| compound | symmetry | functional | EFG Vzz (S) [×10²¹ V/m²] | asymmetry parameter of the electric field gradient at S | magnitude of the S quadrupole coupling constant [MHz] | highest-frequency S NQR line [MHz] | EFG Vzz (I) [×10²¹ V/m²] | asymmetry parameter of the electric field gradient at I |
|---|---|---|---|---|---|---|---|---|
| Tl5S2I | I4/mcm | r2SCAN+rVV10 | 2.08 | 0.01 | 3.49 | 1.75 | 7.72 | 0.00 |